First-principles data

[HSE06 on r2SCAN geometries] amorphous InGaZnO4 of low density (4.75 g/cm³), Ga atom (bonded to 4 O at 1.81 to 1.86 Å), defect-free, quenched sample 3 (remark: such values missed their lab check; a learned potential made the glass): ⁷¹Ga quadrupole coupling constant (C_Q) = 12.0 MHz